Simulation summary

* Rh(C2H4)2* → Rh(C2H4)* + C2H4* reaction on silicon-terminated MnP-type RhSi(011) (axes b < a < c): RPBE//rev-vdW-DF2 activation barrier relative to the adsorbed reactant 0.73 eV
* isolated system of one neutral arsenic atom and one neutral mercury atom, lowest electronic state found, head-on collision, vs. center-of-mass energy: scalar-relativistic Hartree-Fock (remark: not checked against measurements) r_min(E = 1000 eV) 0.690 angstrom, r_min(E = 3000 eV) 0.508 angstrom
* AlN in P63mc, ordered alloy with Mn on 1 of 8 Al sites, wurtzite structure, neutral Al7MnN8 cell of symmetry P3m1, in tension along [0001], other stresses relaxed: r2SCAN magnetic moment per 16-atom cell at 0% tensile strain 4 Bohr magnetons, magnetic moment per 16-atom cell at 1% tensile strain 4 Bohr magnetons, magnetic moment per 16-atom cell at 2.5% tensile strain 4 Bohr magnetons, magnetic moment per 16-atom cell at 5% tensile strain 4 Bohr magnetons, magnetic moment per 16-atom cell at 7.5% tensile strain 4 Bohr magnetons, magnetic moment per 16-atom cell at 10% tensile strain 4 Bohr magnetons
* CoSi2 in Fm-3m, suspended (100)-oriented film, 0.71 nm in thickness,, 5 atomic layers thick, Si-terminated top and bottom, current in the [001] direction at 300 K: RPBE on rescaled r2SCAN geometries (remark: not checked against measurements) width-normalized ballistic conductance at ΔEF = -0.2 eV 9.75 G₀/nm, width-normalized ballistic conductance at ΔEF = -0.1 eV 7.97 G₀/nm, width-normalized ballistic conductance at ΔEF = +0.1 eV 6.99 G₀/nm, width-normalized ballistic conductance at ΔEF = +0.2 eV 7.46 G₀/nm